Computed values

formula	space group	case	theory	surface energy γ [J m-2]
α-quartz-type boron arsenate (10-12) surface	-	top layer O, then O and BAsO<sub>4</sub>	r²SCAN	0.9
KMnHP3O10	C2/c	(10-1) surface, ending in O (out of PO) over P (out of PO) and 2 O	r2SCAN+U	0.4
Mn-Fe-Al compound Mn<sub>2</sub>FeAl<sub>3</sub>	P4/mmm	(103) surface plane, top layer Mn<sub>2</sub>FeAl<sub>3</sub>, then Mn<sub>2</sub>FeAl<sub>3</sub>	r²SCAN	1.6
C15 Fe<sub>2</sub>Sc (110) surface	-	top layer a half-occupied layer of Fe, then ScFe	r²SCAN	2.1
hafnium palladium germanide HfPdGe	P2<sub>1</sub>/m	(001) surface plane, top layer Pd, then Ge and Hf	r²SCAN	1.9
sphalerite (zinc sulfide)	-	(100) surface plane, top layer a half-occupied layer of Zn, then S	r²SCAN	0.8
calcium tin sulfide Ca<sub>3</sub>SnS<sub>4</sub>	P4/mmm	(001) surface plane, top layer a half-occupied layer of SnS, then CaS	r²SCAN	0.4
zircon-type ScVO4	I41/amd	(101) surface, ending in Sc over 2 O	r²SCAN	0.8
scheelite-type silver pertechnetate (101) surface	-	top layer Ag, then O	r²SCAN	0.3
silver indium selenide (0001) surface	R-3m	top layer a half-occupied layer of Ag, then Se	r²SCAN	0.5
sodium cadmium antimonide NaCdSb	Pnma	(100) surface plane, top layer Na, then Cd	r2SCAN+rVV10	0.5
Na<sub>2</sub>MnS<sub>2</sub>O<sub>8</sub> (11-1) surface	C2/c	top layer a half-occupied layer of O, then MnO<sub>3</sub>	r2SCAN+U	0.5